Simulation summary

## ordered Ge₁.₅Si₁.₅N₄ [Pm], +1.5% shear strain between [100] and [010]
GGA-PBEsol results
average nearest-neighbor distance ⟨dNN⟩: 1.763 Å
minimum first-shell coordination distance d_min of N: 1.731 Å
largest N–ligand distance in the first coordination shell: 1.869 Å

## GaIn₂As₃ [I-4m2]
HSE06+D3(BJ) results
theoretical band gap: 0.32 eV

## MoWSe₂Te₂ [Cm], -1.2% uniaxial strain along [010]
DFT-LDA results
me*: 0.50 m₀

## SnSi₅ [P3m1]
PET-OMAD-S (machine-learned potential) results
remark: without LO-TO splitting
top zone-centre optical mode: 474 cm⁻¹

## SnSb₂Te₄, 2D slab, +1.5% biaxial strain in its plane
r2SCAN meta-GGA results
IP: 5.14 eV

## ordered Hf₀.₅Zr₀.₅N [P4mm], +1% biaxial strain in the (001) plane
GGA-PBEsol results
theoretical band gap: 0.00 eV

## t-zirconium dioxide
r2SCAN0 results
theoretical band gap: 6.89 eV
expt.: band gap 5.8 eV (tetragonal)

## Cd2V2O7 [Fd-3m]
TPSS results
remark: doubtful
orientationally averaged effective hole mass (harmonic average): 0.893 m₀

## WMo3SSe7, sheet, +1% biaxial strain in its plane
HSE06@PBE results
remark: doubtful
IP: 5.62 eV

## Mo2SSe3 [P3m1], +0.75% biaxial strain in the (0001) plane
GFN1-xTB (tight binding) results
remark: doubtful: it relaxed to a cell whose proportions differ from the given one's by over 8%
theoretical minimum vertical band gap: 0.853 eV

## In7GaAsSb7 [R3m], +2.4% uniaxial strain along [0001]
GGA-PBE results
ΔE vs. the undeformed cell: 4.007 meV/atom
uniaxial normal stress (compression negative): 1.544 GPa

## Sb₂TaNbS₈, 2D slab, -0.5% biaxial strain in its plane
GGA-PBE results
work function φ: 5.58 eV

## Sr2ZrTiO6 [P4/mmm], at 4 GPa
HSE03 results
theoretical minimum vertical band gap: 3.505 eV

## lithium arsenide [P6₃/mmc]
HSE06@PBE results
theoretical band gap: 1.18 eV

## zinc zirconate [R3c]
GGA-PBE results
lowest zone-centre optic mode frequency (negative when imaginary): 71.27 cm⁻¹
orientationally averaged electronic relative permittivity εr,∞: 5.002
directionally averaged long-wavelength refractive index: 2.236
birefringence Δn (ne − no): -0.034

## NiPd [R-3m], started as R-3m
DFT-LDA results
remark: doubtful: it includes the strain energy of another functional's geometry
formation energy from the elements: 0.13 eV atom⁻¹